Relaxed structures from a DFT study of a Ga dangling bond (backed by two Sb and one O) near the interface of Al2O3 on Ga-terminated GaSb(001)

They can include metastable forms and reference structures, such as a clean host or a free molecule. Learned potentials proposed many of the starting structures, and made any amorphous part.

A reaction's end (Al62FGa48H2O104Sb40, net moment 1 μB), relaxed in r2SCAN under constraints:
257
Lattice="12.2634 0 0 0 12.2634 0 -0.6517 0.1208 28.6474" pbc="T T T"
Ga 2.496 0.006 0.002
Ga 0.914 3.012 0
O 9.069 8.482 0.043
Ga 2.761 6.537 0.323
Ga 0.257 8.494 0.347
Ga 5.933 2.785 0.363
Ga 7.197 9.101 0.416
Ga 8.497 6.6 0.5
H 7.191 7.509 1.111
Sb 10.761 1.866 1.389
Sb 4.582 7.953 1.653
Sb 7.976 11.136 1.735
Sb 4.234 1.378 1.753
Sb 7.449 4.474 1.813
Sb 1.366 10.566 1.752
Sb 1.639 4.702 1.872
Sb 10.691 7.38 1.917
Ga 11.987 12.243 3.064
Ga 9.205 3.081 3.234
Ga 5.84 6.168 3.207
Ga 9.181 9.242 3.244
Ga 6.039 12.185 3.193
Ga 3.028 9.21 3.334
Ga 3.047 3.055 3.4
Ga -0.045 6.002 3.484
Sb 1.329 1.504 4.71
Sb 7.584 1.526 4.712
Sb 7.549 7.655 4.708
Sb 4.531 10.748 4.85
Sb 10.646 10.757 4.822
Sb 10.628 4.527 4.937
Sb 4.536 4.623 4.895
Sb 1.507 7.661 4.855
Ga 2.939 0.03 6.282
Ga 6.13 3.066 6.305
Ga 9.064 6.175 6.318
Ga -0.039 9.237 6.31
Ga 6.061 9.157 6.342
Ga 9.075 12.282 6.312
Ga -0.095 2.985 6.416
Ga 2.982 6.126 6.41
Sb 4.516 1.57 7.792
Sb 10.674 7.698 7.807
Sb 10.602 1.492 7.93
Sb 1.44 4.59 7.911
Sb 7.603 4.592 7.878
Sb 4.514 7.643 7.928
Sb 7.579 10.741 7.866
Sb 1.447 10.764 7.865
Ga 9.18 9.23 9.346
Ga 6.03 0.051 9.353
Ga 3.024 3.062 9.392
Ga 6.015 6.037 9.417
Ga -0.1 6.174 9.399
Ga 2.908 9.175 9.393
Ga -0.085 12.256 9.431
Ga 9.122 3.094 9.453
Sb 7.67 7.595 10.757
Sb 4.453 10.771 10.809
Sb 1.461 1.567 10.918
Sb 7.529 1.594 10.971
Sb 4.506 4.52 11.036
Sb 10.686 4.639 10.97
Sb 1.385 7.68 11.026
Sb 10.674 10.724 10.986
Ga 6.098 9.181 12.067
Ga 9.137 0.077 12.409
Ga 2.964 12.272 12.419
Ga 0.032 3.166 12.494
Ga 2.905 6.051 12.502
Ga 9.095 6.149 12.456
Ga -0.151 9.197 12.637
Ga 5.995 3.004 12.692
Sb 4.704 7.636 13.623
Sb 7.475 10.708 13.657
Sb 10.674 1.647 13.939
Sb 7.631 4.676 14.091
Sb 1.448 10.827 14.065
Sb 4.349 1.389 14.191
Sb 10.413 7.717 14.18
Sb 1.48 4.574 14.281
Ga 3.413 9.34 15.07
Ga 5.688 11.665 15.299
Ga 8.435 9.08 15.446
Ga -0.016 0.293 15.538
Ga 9.447 3.374 15.544
Ga 11.813 5.937 15.513
Ga 6.291 6.507 15.519
Ga 2.32 2.313 15.771
O 2.355 7.931 16.005
O 4.824 10.143 16.094
O 6.926 8.223 16.242
O 5.965 3.024 16.296
O 10.73 4.613 16.323
O 4.453 5.666 16.301
O 11.869 9.479 16.403
O 6.935 0.143 16.525
O 1.089 1.246 16.699
Al 0.836 8.366 16.815
O 8.721 2.344 16.927
O 8.964 10.289 16.903
Al 7.002 1.863 17.043
Al 3.393 6.847 16.984
Al 5.475 4.441 17.125
O 11.228 12.156 17.117
O 0.283 6.731 17.177
Al 10.709 10.477 17.197
O 6.782 5.626 17.266
Al 5.772 9.014 17.394
F 3.355 2.363 17.609
O 4.229 8.206 17.807
Al 7.777 11.353 17.753
O 11.221 2.487 17.862
Al 11.448 4.19 17.881
O 6.242 10.544 18.256
Al -0.012 0.95 18.362
Al 9.67 1.751 18.435
O 0.919 4.326 18.426
O 1.508 8.929 18.383
H 2.053 2.025 18.514
O 9.086 6.996 18.549
O 2.725 6.282 18.575
Al 7.471 6.487 18.618
O 8.5 0.349 18.702
O 6.326 1.801 18.683
O 4.733 4.031 18.68
Al 0.766 6.118 18.841
O 4.067 0.385 18.947
O 6.501 7.973 18.909
O 11.03 10.116 18.904
O 1.037 11.716 18.939
Al 4.613 2.156 18.972
O 11.201 5.443 19.101
Al 3.129 8.665 19.102
Al 0.487 10.094 19.23
O 1.472 1.833 19.287
O 3.503 10.356 19.521
Al 5.18 11.321 19.465
O 8.752 2.723 19.614
Al 3.711 5.111 19.562
O 10.962 1.065 19.741
Al 2.607 11.998 19.671
Al 10.171 6.644 19.805
Al 1.102 3.46 19.949
O 8.248 10.071 19.885
Al 7.556 1.301 20.047
O 7.42 5.456 20.12
Al 6.923 9.008 20.241
Al 9.896 9.859 20.195
O 0.769 6.996 20.343
O 2.583 4.199 20.582
O 10.224 8.226 20.648
O 6.149 0.126 20.654
O 4.177 2.226 20.737
O 4.752 5.96 20.709
O 5.558 10.034 20.825
Al 8.028 3.881 20.912
O 3.313 8.249 20.88
O 0.782 9.713 20.883
O 6.872 2.595 21.208
O -0.082 3.545 21.196
Al 10.277 1.776 21.255
O 8.821 0.695 21.421
O 2.801 11.658 21.449
Al 6.447 6.127 21.557
O 10.371 6.051 21.602
O 7.085 7.899 21.708
Al 1.324 7.989 21.682
Al 3.597 9.993 21.654
O 9.55 3.424 21.794
O 10.476 10.603 21.754
Al 5.487 1.851 21.869
Al 3.831 6.852 21.921
Al 3.039 3.07 21.965
Al 10.91 4.462 22.001
O 1.763 1.786 22.138
Al 6.181 11.318 22.123
Al 10.533 7.668 22.266
Al -0.126 10.181 22.308
O 7.301 4.863 22.468
Al 9.166 11.622 22.459
O 7.741 10.527 22.614
O 11.367 1.549 22.685
O 2.278 6.597 22.679
O -0.202 8.388 22.749
Al 2.021 0.215 22.799
O 2.293 9.264 22.837
Al 0.451 2.801 23.042
O 5.172 6.557 23.029
O 4.757 10.575 22.997
O 6.134 0.664 23.081
O 4.466 2.811 23.093
O 1.965 3.897 23.222
Al 7.672 8.808 23.17
O 0.527 11.546 23.269
O 9.276 8.002 23.481
O 11.602 4.231 23.575
O 9.857 12.142 23.959
O 3.291 0.459 24.064
Al 7.794 4.407 24.055
Al 2.073 5.434 24.059
Al 11.596 0.454 24.153
Al 1.952 9.108 24.543
Al 4.235 11.268 24.498
Al 6.927 1.281 24.562
Al 3.983 2.045 24.596
O 8.059 2.709 24.593
O 9.169 5.324 24.613
Al 5.073 5.887 24.64
O 0.519 1.782 24.733
O 6.904 9.005 24.724
O 3.563 5.104 25.038
Al 9.486 6.994 24.984
O 6.443 4.897 25.149
Al 11.353 4.945 25.175
O 2.961 10.345 25.222
O 7.609 12.088 25.174
O 0.819 5.578 25.272
O 2.324 7.577 25.327
O 0.393 9.118 25.403
O 5.435 1.624 25.513
O 11.09 6.758 25.564
Al 9.393 11.999 25.719
O 5.135 7.214 25.786
O 11.283 11.799 25.792
O 2.991 2.636 25.879
Al 6.992 10.473 25.853
O 5.349 11.312 25.864
Al 0.533 7.279 26.021
Al 9.174 2.937 26.116
O 10.739 3.675 26.207
O 8.625 7.822 26.201
Al 1.284 2.309 26.256
Al 6.768 7.796 26.322
Al -0.148 10.43 26.495
O 8.74 10.527 26.492
Al 3.581 7.496 26.598
O 9.188 1.252 26.697
Al 3.171 4.354 26.732
Al 5.142 0.511 26.935
Al 6.562 4.64 26.966
Al 2.989 10.498 27
O 1.403 3.841 27.231
O 6.412 9.297 27.185
O 7.89 3.478 27.25
Al 9.277 9.089 27.29
O 1.309 10.952 27.32
O 4.923 3.988 27.429
O 6.97 6.309 27.448
O 3.104 6.027 27.492
O 3.47 8.946 27.501
O 10.996 9.452 27.509
O 3.589 12.118 27.538
O 0.83 1.465 27.783
O 0.69 7.456 27.86
O 6.219 1.314 28.105
Ga 8.104 1.644 28.266

A reaction's end (Al62FGa48H2O104Sb40, net moment 1 μB), relaxed in r2SCAN:
257
Lattice="12.2634 0 0 0 12.2634 0 -0.6517 0.1208 28.6474" pbc="T T T"
O 9.069 8.49 0.036
Ga 2.756 6.542 0.331
Ga 5.933 2.773 0.353
Ga 0.245 8.504 0.36
Ga 7.211 9.118 0.392
Ga 8.478 6.607 0.49
H 7.165 7.527 1.08
Sb 10.736 1.868 1.387
Sb 4.219 1.376 1.741
Sb 4.564 7.968 1.655
Sb 1.353 10.578 1.747
Sb 7.428 4.482 1.81
Sb 7.957 11.134 1.751
Sb 1.605 4.703 1.859
Sb 10.665 7.385 1.917
Ga 11.955 12.242 3.049
Ga 9.178 3.084 3.225
Ga 5.808 6.17 3.197
Ga 9.15 9.236 3.25
Ga 6.007 12.182 3.189
Ga 2.998 9.21 3.331
Ga 3.009 3.052 3.38
Ga -0.076 5.996 3.477
Sb 1.29 1.505 4.702
Sb 7.553 1.529 4.701
Sb 7.512 7.654 4.708
Sb 1.474 7.66 4.843
Sb 4.497 10.749 4.849
Sb 10.617 10.761 4.815
Sb 10.594 4.528 4.934
Sb 4.493 4.625 4.876
Ga 2.909 0.044 6.269
Ga 6.084 3.068 6.277
Ga 9.032 6.178 6.31
Ga -0.07 9.236 6.29
Ga 6.032 9.167 6.341
Ga 9.041 12.284 6.302
Ga -0.138 2.983 6.414
Ga 2.948 6.128 6.397
Sb 4.488 1.576 7.783
Sb 7.543 4.6 7.849
Sb 10.637 7.711 7.789
Sb 1.405 10.778 7.837
Sb 10.545 1.498 7.935
Sb 1.407 4.591 7.896
Sb 4.476 7.65 7.917
Sb 7.55 10.749 7.866
Ga 9.156 9.239 9.341
Ga 6.001 0.063 9.351
Ga 2.995 3.07 9.374
Ga 9.033 3.099 9.436
Ga 5.995 6.061 9.408
Ga -0.144 6.174 9.365
Ga 2.897 9.228 9.36
Ga -0.126 12.256 9.421
Sb 7.644 7.616 10.757
Sb 4.433 10.789 10.81
Sb 1.444 1.558 10.889
Sb 10.599 4.659 10.911
Sb 1.325 7.745 10.943
Sb 7.463 1.607 11.002
Sb 4.486 4.528 11.01
Sb 10.633 10.739 10.991
Ga 6.097 9.222 12.074
Ga 9.113 0.105 12.431
Ga -0.06 3.144 12.38
Ga 2.958 6.21 12.355
Ga 2.925 12.262 12.425
Ga 9.046 6.15 12.459
Ga -0.178 9.218 12.644
Ga 5.939 3.031 12.749
Sb 4.732 7.659 13.624
Sb 7.439 10.755 13.685
Sb 10.694 1.655 13.945
Sb 1.248 4.896 13.879
Sb 7.63 4.661 14.123
Sb 1.444 10.808 14.077
Sb 4.286 1.371 14.217
Sb 10.354 7.742 14.172
Ga 3.425 9.333 15.085
Ga 5.695 11.688 15.41
Ga 0.031 0.31 15.545
Ga 8.429 9.132 15.465
Ga 9.473 3.359 15.571
Ga 11.749 6.012 15.561
Ga 6.3 6.486 15.555
H 2.209 3.805 15.897
Ga 2.52 2.281 16.024
O 2.404 7.909 16.014
O 4.815 10.135 16.111
O 6.923 8.226 16.219
O 6.067 3.009 16.292
O 10.801 4.582 16.313
O 4.505 5.662 16.309
O -0.34 9.443 16.369
O 6.979 0.091 16.604
O 1.158 1.245 16.668
Al 0.895 8.357 16.841
O 8.775 2.328 16.948
O 9.027 10.277 16.906
Al 3.431 6.828 17.014
Al 7.059 1.819 17.088
Al 5.51 4.395 17.142
O 11.291 12.149 17.096
O 0.325 6.715 17.172
Al 10.786 10.466 17.18
O 6.812 5.597 17.275
Al 5.793 9.002 17.419
F 3.664 2.143 17.499
O 4.27 8.175 17.844
O 11.275 2.457 17.859
Al 11.512 4.152 17.885
Al 7.845 11.246 17.924
O 6.216 10.532 18.266
Al 0.098 0.983 18.393
O 1.588 8.923 18.388
Al 9.724 1.732 18.467
O 0.963 4.29 18.455
O 9.137 6.962 18.517
O 2.741 6.265 18.591
Al 7.523 6.456 18.615
O 8.516 0.372 18.727
O 6.357 1.822 18.716
O 4.701 3.995 18.668
Al 0.788 6.069 18.857
O 6.585 7.961 18.881
O 11.142 10.097 18.878
O 1.108 11.725 18.887
O 4.057 0.337 19.044
Al 4.638 2.099 19.008
O 11.224 5.42 19.07
Al 3.185 8.635 19.159
Al 0.606 10.128 19.224
O 1.505 1.757 19.422
Al 5.14 11.26 19.535
O 8.789 2.723 19.636
Al 3.728 5.092 19.58
O 8.366 10.11 19.659
O 3.601 10.247 19.734
Al 2.445 0.243 19.759
O 10.981 1.058 19.753
Al 10.229 6.65 19.781
Al 1.175 3.371 19.955
Al 7.576 1.313 20.07
O 7.436 5.437 20.111
Al 7.073 9.009 20.18
Al 9.994 9.897 20.16
O 0.707 6.971 20.339
O 2.609 4.214 20.626
O 10.17 8.244 20.635
O 6.122 0.177 20.695
O 4.772 5.977 20.707
O 4.169 2.211 20.764
O 5.823 10.041 20.798
Al 8.051 3.88 20.928
O 3.2 8.187 20.94
O 0.807 9.692 20.875
O 6.892 2.595 21.25
O -0.038 3.565 21.201
Al 10.297 1.787 21.261
O 8.842 0.697 21.437
O 2.616 11.759 21.43
Al 6.478 6.142 21.539
O 10.381 6.058 21.569
Al 3.319 10.074 21.598
Al 1.308 7.941 21.673
O 7.182 7.885 21.669
O 10.525 10.613 21.747
O 9.576 3.437 21.812
Al 5.505 1.787 21.86
Al 3.833 6.839 21.938
Al 3.067 3.102 22.01
Al 10.943 4.478 21.978
Al 6.191 11.271 22.091
O 1.781 1.842 22.201
Al 10.511 7.672 22.244
Al -0.062 10.163 22.33
O 7.329 4.887 22.469
Al 9.208 11.623 22.465
O 7.793 10.52 22.602
O 11.38 1.572 22.702
O 2.28 6.61 22.725
O -0.222 8.362 22.733
Al 1.968 0.268 22.86
O 2.153 9.326 22.856
O 4.638 10.601 22.851
Al 0.462 2.844 23.045
O 5.195 6.57 23.028
O 6.123 0.609 23.115
O 4.503 2.803 23.107
Al 7.695 8.802 23.149
O 1.987 3.928 23.27
O 0.502 11.56 23.319
O 9.284 7.99 23.491
O 11.612 4.27 23.573
O 9.861 12.155 23.977
O 3.28 0.467 24.087
Al 7.808 4.408 24.05
Al 2.074 5.46 24.102
Al 11.591 0.476 24.17
Al 4.233 11.257 24.42
Al 6.931 1.282 24.556
Al 3.997 2.046 24.602
O 8.067 2.711 24.595
O 9.182 5.312 24.641
Al 5.086 5.894 24.635
Al 1.928 9.112 24.564
O 0.528 1.793 24.746
O 6.903 9.015 24.696
Al 9.49 6.992 24.989
O 6.454 4.904 25.147
O 3.577 5.127 25.064
Al 11.35 4.953 25.184
O 2.984 10.33 25.203
O 7.617 12.111 25.212
O 0.815 5.583 25.313
O 2.311 7.58 25.343
O 0.376 9.12 25.426
O 5.451 1.639 25.52
O 11.083 6.763 25.598
Al 9.4 12.01 25.736
O 5.137 7.225 25.781
Al 6.998 10.482 25.827
O 5.346 11.307 25.799
O 11.281 11.819 25.823
O 3.01 2.644 25.89
Al 0.521 7.283 26.045
Al 9.184 2.949 26.11
O 10.756 3.674 26.221
O 8.618 7.827 26.194
Al 1.303 2.316 26.257
Al 6.766 7.809 26.306
Al -0.149 10.445 26.507
O 8.747 10.522 26.478
Al 3.584 7.496 26.599
O 9.2 1.269 26.71
Al 3.184 4.359 26.741
Al 5.16 0.497 26.903
Al 6.567 4.647 26.959
Al 3.018 10.5 26.976
O 1.421 3.841 27.247
O 6.414 9.315 27.167
O 7.895 3.488 27.252
Al 9.28 9.09 27.281
O 1.333 10.957 27.307
O 4.933 3.993 27.436
O 6.967 6.318 27.442
O 3.109 6.034 27.51
O 3.48 8.948 27.5
O 10.994 9.465 27.525
O 3.617 12.11 27.533
O 0.833 1.466 27.781
O 0.682 7.464 27.885
O 6.221 1.304 28.1
Ga 8.097 1.672 28.249
Ga 1.851 0.12 28.628
Ga 0.249 3.134 28.627

A reaction's end (Al62FGa48H2O104Sb40, net moment 1 μB), relaxed in r2SCAN:
257
Lattice="12.2634 0 0 0 12.2634 0 -0.6517 0.1208 28.6474" pbc="T T T"
Ga 0.914 2.998 0.019
O 9.056 8.459 0.029
Ga 2.754 6.533 0.327
Ga 5.926 2.76 0.356
Ga 0.237 8.491 0.363
Ga 7.194 9.092 0.399
Ga 8.475 6.584 0.49
H 7.173 7.499 1.097
Sb 10.748 1.848 1.393
Sb 4.575 7.94 1.656
Sb 4.23 1.351 1.755
Sb 7.439 4.455 1.809
Sb 1.363 10.553 1.753
Sb 7.968 11.104 1.753
Sb 1.636 4.688 1.884
Sb 10.671 7.356 1.92
Ga 11.977 12.22 3.069
Ga 9.191 3.061 3.237
Ga 5.827 6.144 3.208
Ga 6.028 12.157 3.205
Ga 3.015 9.186 3.339
Ga 9.167 9.21 3.261
Ga 3.034 3.023 3.409
Ga -0.06 5.981 3.49
Sb 1.319 1.468 4.729
Sb 7.576 1.501 4.717
Sb 7.535 7.621 4.724
Sb 10.641 10.73 4.828
Sb 10.616 4.5 4.944
Sb 4.525 4.596 4.898
Sb 1.498 7.635 4.859
Sb 4.521 10.715 4.86
Ga 6.112 3.034 6.307
Ga 9.056 6.144 6.336
Ga -0.045 9.207 6.316
Ga 2.934 12.255 6.304
Ga 9.07 12.256 6.319
Ga -0.109 2.96 6.43
Ga 2.972 6.1 6.416
Ga 6.053 9.13 6.361
Sb 4.511 1.535 7.805
Sb 10.671 7.672 7.813
Sb 10.587 1.464 7.947
Sb 1.434 4.563 7.918
Sb 7.577 4.559 7.883
Sb 4.504 7.61 7.944
Sb 1.445 10.713 7.886
Sb 7.58 10.713 7.875
Ga 3.018 3.033 9.396
Ga 6.013 6.014 9.441
Ga -0.105 6.147 9.406
Ga 2.922 9.145 9.436
Ga 9.182 9.203 9.358
Ga -0.08 12.228 9.44
Ga 6.03 12.278 9.368
Ga 9.09 3.065 9.464
Sb 7.673 7.574 10.773
Sb 4.466 10.745 10.842
Sb 1.464 1.541 10.923
Sb 7.514 1.558 11
Sb 4.509 4.474 11.043
Sb 10.653 4.622 10.952
Sb 10.683 10.696 10.991
Sb 1.384 7.634 11.052
Ga 6.114 9.154 12.104
Ga 2.996 12.286 12.446
Ga 9.153 12.31 12.426
Ga -0.011 3.138 12.453
Ga 2.929 6.01 12.521
Ga 9.102 6.136 12.477
Ga 5.979 2.96 12.739
Ga -0.115 9.209 12.662
Sb 4.725 7.583 13.644
Sb 7.507 10.681 13.682
Sb 10.697 1.618 13.946
Sb 7.657 4.634 14.112
Sb 1.492 10.836 14.078
Sb 1.445 4.527 14.207
Sb 10.443 7.707 14.18
Sb 4.346 1.393 14.257
Ga 3.452 9.328 15.064
Ga 5.748 11.659 15.349
Ga 11.859 5.941 15.511
Ga 6.326 6.462 15.535
Ga 8.496 9.072 15.481
Ga 0.1 0.368 15.552
Ga 9.489 3.342 15.567
Ga 2.457 2.571 16.018
O 2.383 7.939 16.002
O 4.966 10.024 16
O 5.953 2.92 16.313
O 10.781 4.601 16.306
O 4.352 5.595 16.279
O 7.014 8.149 16.263
O -0.345 9.489 16.364
O 6.978 0.081 16.61
O 1.086 1.467 16.668
F 3.124 11.804 16.727
Al 0.879 8.391 16.825
O 9.041 10.292 16.907
O 8.745 2.344 16.964
Al 3.388 6.839 16.992
Al 7.044 1.805 17.08
Al 5.348 4.339 17.059
O 11.323 12.199 17.102
O 0.321 6.747 17.167
Al 10.794 10.523 17.168
O 6.64 5.543 17.303
Al 5.807 8.979 17.367
H 3.471 12.202 17.542
O 4.255 8.19 17.814
O 11.223 2.514 17.916
Al 11.48 4.201 17.88
Al 7.837 11.243 17.908
O 6.192 10.529 18.245
Al 0.076 1.046 18.375
O 1.58 8.97 18.377
Al 9.694 1.747 18.483
O 0.938 4.329 18.453
O 9.046 6.89 18.508
O 4.457 3.829 18.56
O 2.717 6.271 18.577
Al 7.425 6.413 18.601
O 8.496 0.366 18.742
O 6.369 1.836 18.732
Al 0.765 6.118 18.842
O 3.985 0.461 18.877
O 6.535 7.945 18.882
O 11.135 10.14 18.872
O 1.095 11.793 18.912
Al 4.71 2.124 19.143
O 11.214 5.471 19.067
Al 3.188 8.7 19.121
Al 0.6 10.181 19.21
O 1.491 1.823 19.421
Al 3.647 5.062 19.537
Al 5.139 11.266 19.503
O 8.334 10.097 19.645
O 8.762 2.716 19.672
O 3.582 10.338 19.69
Al 2.4 0.328 19.8
O 10.956 1.068 19.768
Al 10.156 6.644 19.762
Al 1.119 3.422 19.961
Al 7.57 1.303 20.088
O 7.364 5.401 20.107
Al 9.97 9.905 20.13
Al 7.041 8.994 20.168
O 0.728 6.998 20.335
O 2.578 4.206 20.645
O 10.152 8.246 20.593
O 6.042 0.178 20.667
O 4.726 5.926 20.655
O 4.121 2.157 20.819
O 5.79 10.04 20.779
Al 8.01 3.874 20.945
O 3.235 8.239 20.904
O 0.811 9.737 20.864
O 6.83 2.591 21.241
O -0.09 3.579 21.209
Al 10.266 1.799 21.269
O 2.638 11.801 21.431
O 8.8 0.699 21.452
Al 6.436 6.124 21.534
O 10.335 6.066 21.557
Al 3.319 10.092 21.584
O 7.148 7.872 21.659
Al 1.298 7.975 21.663
O 10.494 10.614 21.724
O 9.53 3.442 21.84
Al 5.471 1.801 21.926
Al 3.805 6.834 21.879
Al 3.013 3.118 22.047
Al 10.893 4.491 21.994
Al 6.162 11.267 22.076
O 1.742 1.848 22.221
Al 10.492 7.688 22.212
Al -0.094 10.185 22.305
O 7.291 4.872 22.469
Al 9.182 11.614 22.463
O 7.762 10.516 22.578
O 11.342 1.58 22.716
O 2.266 6.628 22.696
O -0.243 8.387 22.704
O 2.153 9.333 22.839
O 4.625 10.607 22.848
Al 1.955 0.274 22.875
O 5.158 6.54 22.984
O 6.119 0.606 23.111
O 4.467 2.817 23.133
Al 0.419 2.854 23.065
Al 7.67 8.798 23.135
O 1.941 3.952 23.278
O 0.484 11.567 23.304
O 9.271 8.007 23.466
O 11.576 4.279 23.579
Al 7.792 4.403 24.05
O 9.848 12.129 23.972
O 3.273 0.465 24.091
Al 2.056 5.495 24.102
Al 11.569 0.473 24.174
Al 4.221 11.248 24.426
Al 1.916 9.105 24.548
Al 6.924 1.268 24.569
Al 3.98 2.04 24.629
O 8.049 2.703 24.593
O 9.158 5.329 24.613
Al 5.067 5.882 24.61
O 6.885 9.011 24.682
O 0.503 1.792 24.755
Al 9.472 7.003 24.965
O 6.431 4.892 25.137
O 3.558 5.122 25.053
Al 11.322 4.96 25.189
O 2.966 10.324 25.195
O 7.607 12.088 25.199
O 0.79 5.587 25.312
O 2.299 7.562 25.309
O 0.369 9.112 25.419
O 5.439 1.621 25.525
O 11.059 6.771 25.589
Al 9.386 11.991 25.736
O 5.123 7.218 25.751
Al 6.985 10.462 25.828
O 5.337 11.294 25.798
O 11.267 11.808 25.82
O 2.984 2.64 25.898
Al 0.5 7.282 26.045
Al 9.16 2.933 26.117
O 10.719 3.677 26.209
O 8.596 7.822 26.179
Al 1.276 2.313 26.272
Al 6.749 7.79 26.306
Al -0.162 10.434 26.508
O 8.733 10.507 26.482
Al 3.569 7.481 26.576
O 9.18 1.251 26.706
Al 3.164 4.353 26.74
Al 5.152 0.476 26.914
Al 6.544 4.634 26.955
Al 2.995 10.486 26.973
O 7.871 3.474 27.247
O 6.398 9.296 27.165
O 1.396 3.839 27.252
Al 9.268 9.071 27.28
O 1.316 10.949 27.304
O 4.912 3.979 27.433
O 6.944 6.305 27.437
O 3.095 6.027 27.494
O 3.457 8.93 27.479
O 10.983 9.448 27.52
O 3.606 12.091 27.53
O 0.834 1.456 27.796
O 0.675 7.454 27.879
O 6.217 1.283 28.101
Ga 8.092 1.646 28.265
Ga 1.85 12.37 28.643
